L12 CrCo3 (Pm-3m) was studied in DFT (PBE), where its ΔHf equals 0.03 eV atom⁻¹.
hexagonal Ti6Sn5 was studied in DFT-LDA, where its ΔHf equals -0.45 eV atom⁻¹.
Within DFT (r2SCAN), Sr2P2O7 (Pnma) is found to have a ΔHf of -3.02 eV atom⁻¹.
La2NiCu (Fm-3m, #225) was studied in DFT (r2SCAN), where its ΔHf equals -0.14 eV atom⁻¹.
zinc perrhenate (P-3m1, #164) was studied in DFT (r2SCAN), where its ΔHf equals -1.75 eV atom⁻¹.
Ni2Cu3Al6 (P-3m1, #164) was studied in DFT (r2SCAN), where its ΔHf equals -0.40 eV atom⁻¹.
Within DFT (r2SCAN), AcPt2Sn2 (I4/mmm, #139) is found to have a ΔHf of -0.93 eV atom⁻¹.
Zr2AlSb3 (P-4m2) was studied in r2SCAN+rVV10, where its ΔHf equals -0.67 eV atom⁻¹.